Q: What does HSE06 with spin-orbit coupling give for PdSeS [P2₁2₁2₁, No. 19]?
A: The overall proportion of VBM spin polarization along one axis from HSE06 is 55 %, the valley splitting Δv of the valence band edge at the HSE06 level is 0.000 meV and the Rashba contribution to the spin texture at the valence band edge (HSE06) is 0.00 %.

Q: What does HSE06 with spin-orbit coupling give for ordered Na₂PdTe₀.₂₅S₁.₇₅ [Pm, No. 6]?
A: The overall proportion of VBM spin polarization along one axis from HSE06 is 98 %, the valley splitting Δv of the valence band edge at the HSE06 level is 0.000 meV and the Rashba contribution to the spin texture at the valence band edge (HSE06) is 50 %.